DFT results

1. LiRh5In6 (213) surface (Pmmn, No. 59): r2SCAN+rVV10 specific surface energy 1.39 J m⁻²
2. Sc2Ti4GeO13 (Cm, No. 8): r²SCAN bulk modulus 186 GPa
3. Na2BeSiSe4 (C2/c, No. 15): HISS theoretical Eg (HISS) 3.29 eV, theoretical smallest vertical gap relative to the band gap Eg, both from HISS 0.00 eV
4. Y2OsO6 (P42/mnm), interstitial He: r²SCAN binding energy of a single interstitial He atom -0.82 eV, change in cell volume induced by one extra helium atom -3.7 Å^3, ΔM_tot of the cell on adding one He atom 0.00 μB
5. Zn2InSbN4 (I-4, No. 82): HSE theoretical Eg 1.22 eV
6. diantimony tritelluride (Sb2Te3) (P-3c1, No. 165): r2SCAN+rVV10 sliding barrier ΔE_slide 1.00 meV/Å², interlayer sliding barrier (at the harder gap if there are two) 1.00 meV/Å²
7. Ba4Ag3Si20 (Pm-3n, No. 223): r²SCAN bulk modulus 76 GPa
8. CrRhTe2 (P-3m1, No. 164): r²SCAN formation energy per atom -0.32 eV atom⁻¹